Ca_Mg in MgNiP (space group P4/nmm, tetragonal) (site fraction 1/16) was studied in r²SCAN, where its mean density of states in a window of roughly ±0.4 eV centred on EF equals 0.540 states/eV per atom.

Within PBEsol, V_Hf (q = 0) (13-fold site) in Hf6MnSn2 (space group P-62m, hexagonal) (calculated in a cell of 27 atoms) (remark: doubtful: the average over energy may be far from the value at the Fermi level itself, and can even change the other way) is found to have a mean density of states in a window of roughly ±0.4 eV centred on EF of 0.880 states/eV per atom.

Pb_Sn in orthorhombic Pd2Sn (site fraction 1/8) was studied in r²SCAN, where its mean density of states in a window of roughly ±0.4 eV centred on EF equals 0.342 states/eV per atom.

Nb2GaC MAX phase (space group P63/mmc, hexagonal) was studied in rSCAN, where its mean density of states in a window of roughly ±0.4 eV centred on EF equals 0.398 states/eV per atom.

Au_Pd (q = 0) in PdAuSnBi (space group P3m1, trigonal) (calculated in a cell of 36 atoms) was studied in r²SCAN, where its mean density of states in a window of roughly ±0.4 eV centred on EF equals 0.421 states/eV per atom.

Within HSE06, Y_Ti in cubic Ti2C (with 3.12% yttrium) is found to have a mean density of states in a window of roughly ±0.4 eV centred on EF of 0.359 states/eV per atom.

Within HSE06, Ti substituting for Si in FeSi (space group Pm-3m) (1 in 16) (remark: doubtful: the average over energy may be far from the value at the Fermi level itself, and can even change the other way) is found to have a mean density of states in a window of roughly ±0.4 eV centred on EF of 0.053 states/eV per atom.

YPd5Sn (space group P4/mmm) was studied in r2SCAN+SOC, where its mean density of states in a window of roughly ±0.4 eV centred on EF equals 0.197 states/eV per atom.

V_La (q = 0) in NaCl-type LaS (calculated in a cell of 32 atoms) was studied in r2SCAN+SOC, where its mean density of states in a window of roughly ±0.4 eV centred on EF equals 0.513 states/eV per atom.

Within PBEsol, Co_Ni (site 5 of 5) in PtNi12Sb3 (space group P4/mmm, tetragonal) (with 4.17% cobalt) is found to have a mean density of states in a window of roughly ±0.4 eV centred on EF of 1.162 states/eV per atom, a spin polarisation of the electronic states near the Fermi level of -7.62 %, a net spin magnetization integrated over the cell of 1.859 μB and a largest on-site spin moment of 0.227 μB.

Within r²SCAN, Ti2MnIr2CuGa2 (space group P-4m2, tetragonal) is found to have a mean density of states in a window of roughly ±0.4 eV centred on EF of 0.338 states/eV per atom.

Within PBEsol, V_Zr (q = 0) in LaZrGe (space group P4/nmm, tetragonal) (calculated in a cell of 24 atoms) is found to have a mean density of states in a window of roughly ±0.4 eV centred on EF of 1.131 states/eV per atom.

Within PBEsol, Ta2MoIr3 (space group Pmc21) is found to have a mean density of states in a window of roughly ±0.4 eV centred on EF of 0.631 states/eV per atom and a ΔH_mix relative to MoIr (Pmma) and TaIr (Pmma) of -20.41 meV atom⁻¹.

W2PdPt5 (space group C222, orthorhombic) was studied in r²SCAN, where its mean density of states in a window of roughly ±0.4 eV centred on EF equals 0.611 states/eV per atom and its ΔH_mix relative to WPd3 (I4/mmm) and WPt3 (I4/mmm) equals -14.05 meV atom⁻¹.

A neutral Nb vacancy in Nb2NiSi2 (space group Immm) (35-atom cell) was studied in LDA, where its mean density of states in a window of roughly ±0.4 eV centred on EF equals 0.440 states/eV per atom.

Within SG4, Mo4Al3 (space group I4/mmm, tetragonal) is found to have a mean density of states in a window of roughly ±0.4 eV centred on EF of 0.537 states/eV per atom.

Mg3Y3AuAgCu (space group P3, trigonal) was studied in PBEsol, where its mean density of states in a window of roughly ±0.4 eV centred on EF equals 0.799 states/eV per atom.

Within r²SCAN, Cr substituting for Co in CoSn2 (space group I4/mcm) (1 in 8) (remark: doubtful: the cells may be in different spin or electronic states, so their differences needn't come from the stated change) is found to have a mean density of states in a window of roughly ±0.4 eV centred on EF of 0.462 states/eV per atom.

Within PBEsol, Hf_Ta (next to 2 Nb, 2 Ta and 4 W) in Ta2NbW5 (space group P2/m, monoclinic) (with 12.5% hafnium) is found to have a mean density of states in a window of roughly ±0.4 eV centred on EF of 0.586 states/eV per atom.

Within WC, Bi incorporated on the Al sublattice in 211 MAX phase Nb<sub>2</sub>AlC (site fraction 1/8) is found to have a mean density of states in a window of roughly ±0.4 eV centred on EF of 0.408 states/eV per atom.

Bi_Ti (7-fold site) in Ti5Se4 (space group I4/m, tetragonal) (with 10% bismuth) was studied in BEEF-vdW, where its mean density of states in a window of roughly ±0.4 eV centred on EF equals 0.760 states/eV per atom.

Xe_i (q = 0) in FeCo2Al4 (space group I4/mmm, tetragonal) (calculated in a cell of 28 atoms) was studied in PBEsol, where its mean density of states in a window of roughly ±0.4 eV centred on EF equals 0.546 states/eV per atom, its net spin magnetization integrated over the cell equals 0.000 μB and its largest on-site spin moment equals 0.000 μB.

Within WC, Au_Cu in Ni2CuBi4 (space group P21/m, monoclinic) (site fraction 1/4) is found to have a mean density of states in a window of roughly ±0.4 eV centred on EF of 0.404 states/eV per atom.

TaNb5C3 (space group R3, rhombohedral) was studied in HSE06, where its mean density of states in a window of roughly ±0.4 eV centred on EF equals 0.263 states/eV per atom.